## monoclinic hafnia, vacancy–tungsten defect pair (V$_{\mathrm{O}}$–W$_{\mathrm{Hf}}$), charge -1, spin 3/2, on the O site with 3 Hf at a mean 2.08 Å, about C1 symmetry, nucleus: O with 3 Hf at 2.08 to 2.14 Å, 2.82 Å from the atom with the most spin
PBEsol on HSE06 geometries results
¹⁷O hyperfine coupling (A$_{xx}$ + A$_{yy}$ + A$_{zz}$)/3: -5.35 MHz
axial component of the ¹⁷O hyperfine tensor, (A∥ − A$_{iso}$)/2: -1.03 MHz
e²qQ/h for ¹⁷O: 1.36 MHz
spin density integrated over the atom's Voronoi cell: 0.031 electrons

## α-aluminum oxide, substitutional platinum impurity at the aluminum site (Pt$_{\mathrm{Al}}$), charge -2, spin 1/2, about C1 symmetry, nucleus: O with 4 Al at 1.86 to 1.99 Å, 2.82 Å from the atom with the most spin
DD-PBE0 on HSE06 geometries results
remark: this charge is never the stable one
¹⁷O hyperfine coupling (A$_{xx}$ + A$_{yy}$ + A$_{zz}$)/3: -4.69 MHz
axial component of the ¹⁷O hyperfine tensor, (A∥ − A$_{iso}$)/2: -1.37 MHz
e²qQ/h for ¹⁷O: 2.48 MHz
spin density integrated over the atom's Voronoi cell: 0.006 electrons

## ordered Hf$_{0.5}$Zr$_{0.5}$O$_{2}$ (Pc), tantalum–magnesium defect pair (Ta$_{\mathrm{Hf}}$–Mg$_{\mathrm{Hf}}$), polar orthorhombic phase, Hf and Zr in alternate (001) planes, charge -2, spin 1/2, about C1 symmetry, nucleus: O with 1 Ta at 2.01 Å and 2 Zr at 2.07 to 2.15 Å, 2.01 Å from the atom with the most spin
DD-PBE0 on HSE06 geometries results
¹⁷O hyperfine coupling (A$_{xx}$ + A$_{yy}$ + A$_{zz}$)/3: 2.86 MHz
axial component of the ¹⁷O hyperfine tensor, (A∥ − A$_{iso}$)/2: -2.55 MHz
spin density integrated over the atom's Voronoi cell: 0.023 electrons

## m-zirconium dioxide, scandium–nitrogen defect pair (Sc$_{\mathrm{Zr}}$–N$_{\mathrm{O}}$), charge -1, spin 1/2, on the O site with 4 Zr at a mean 2.21 Å, about C1 symmetry, nucleus: O with 3 Zr at 2.05 to 2.18 Å, 2.83 Å from the atom with the most spin
hybrid DFT (HSE06) results
remark: this charge is never the stable one
¹⁷O hyperfine coupling (A$_{xx}$ + A$_{yy}$ + A$_{zz}$)/3: -7.32 MHz
axial component of the ¹⁷O hyperfine tensor, (A∥ − A$_{iso}$)/2: -4.78 MHz
e²qQ/h for ¹⁷O: -0.62 MHz
nuclear quadrupole coupling asymmetry η: 0.48
spin density integrated over the atom's Voronoi cell: 0.028 electrons
PAW-sphere s spin population of the atom: 0.001 electrons